Computed values

α-AlF3(01-12) carrying one AlF3 adspecies, ligand transfer F* + AlH(CH3)2 → H* + AlF(CH3)2, which hands H to the added Al atom (originally bonded to 5 F), simulation cell with a 1.92 nm² cross-section parallel to the surface
functional: r2SCAN+rVV10
remark: not checked against measurements
E(most strongly bound state found) − E(separated reactants): -3.10 eV
reaction energy from the most strongly bound state found to the separated products: 2.90 eV